- CoFe5 (Amm2), +1.6% uniaxial strain along [100]: HSE06 net spin moment 2.6 μB/atom
- Fe9Co2Mn (P4/mmm, tetragonal): TASK density of states within about 0.4 eV of the Fermi energy 0.606 states/eV per atom, spin polarization near the Fermi level -59.97 %, max. atomic spin moment m_s 3.708 μB
- C6H9GaF3NO (P21/c): RS-DDH theoretical direct band gap 6.587 eV
- Sr2ZrPbO6 (C2/m): SOGGA11 m_e* 0.41 m0